First-principles data

- amorphous TiSi2O6, one H2O molecule: transition-state theory on PBE0-D3(BJ) on r²SCAN+rVV10 geometries (remark: not checked against measurements; a learned potential made the glass; may hold only below about 10^-4 Pa; uncertain by an order of magnitude or more; a real film may be far more permeable; in some cells one of the path's saddles is unconfirmed, so the barrier may be too low, or a lower path may be missing) log10 of the permeability coefficient in mol/(m·s·Pa) at infinite dilution and 25 °C, median over 5 simulation cells -20.4